According to r2SCAN meta-GGA, La8In3 (C2/m, #12) has an occupation n_5d per La atom of 2.3, a La 5d-band center vs. EF (occupied states) of -1.09 eV, an occupation n_4f per La atom of 0.1, a La 4f-band center vs. EF (occupied states) of -0.75 eV, an occupation n_5s per In atom of 1.2 and an In 5s-band center vs. EF (occupied states) of -5.23 eV.